We ran r2SCAN on orthorhombic Al2Ga2AsP2Sb (Cmm2) and found that its hole effective mass (harmonic mean over directions) is 0.222 m0, its highest zone-center phonon frequency of the computed cell is 408.4 cm-1 and its alloy formation enthalpy from the Cmm2 parent compounds Ga2Al2As3Sb and Ga2Al2P3Sb is 2.906 meV atom⁻¹. When SrGa2Se4 (I422) is calculated with r2SCAN, the hole effective mass (harmonic mean over directions) is 0.719 m0 and the highest zone-center phonon frequency of the computed cell is 289.0 cm-1. When cubic K6OTe2 (Fm-3m) is calculated with PBEsol, the hole effective mass (harmonic mean over directions) is 0.635 m0, the Hill shear modulus is 8.93 GPa, the isotropic Young's modulus in the Voigt–Reuss–Hill (VRH) scheme is 22.12 GPa, the stiffness matrix element C11 is 27.42 GPa and the stiffness matrix element C12 is 7.39 GPa. When AlAsO4 (Cmmm) is calculated with r2SCAN, the hole effective mass (harmonic mean over directions) is 1.269 m0, the Hill shear modulus is 162.4 GPa, the isotropic Young's modulus in the Voigt–Reuss–Hill (VRH) scheme is 398.1 GPa, the Poisson's ratio from the Hill-averaged bulk and shear moduli is 0.226, the isotropic aggregate VP is 9.448 km/s and the S-wave velocity of the polycrystalline material is 5.625 km/s.